First-principles data

At the r2SCAN level, orthorhombic Ti5VRh6 (Immm) shows a density of states at the Fermi level of 0.59 per eV per atom.
According to r2SCAN, triclinic Au6GaGe (P-1) has a density of states at the Fermi level of 0.25 per eV per atom.
At the r2SCAN level, orthorhombic MgZrTi (Cmcm) shows a density of states at the Fermi level of 0.64 per eV per atom.
According to r2SCAN, Cu4Au5In (P4/mmm) has a density of states at the Fermi level of 0.28 per eV per atom.
At the r2SCAN level, Ba7Al(BO3)6 (R-3) shows a density of states at the Fermi level of 0.37 per eV per atom.
According to r2SCAN, RhGa3 (P42/mnm) has a density of states at the Fermi level of 0.16 per eV per atom.
According to r2SCAN, Ir2CuSi (Fm-3m) has a density of states at the Fermi level of 0.28 per eV per atom.
According to r2SCAN, ErMnSn2 (Pbam) has a density of states at the Fermi level of 0.56 per eV per atom.